PET-OMat-S (machine-learned potential) predicts that MnVFe2Co2Si2 (space group P-4m2) has a volume of 11.1 Å³/atom.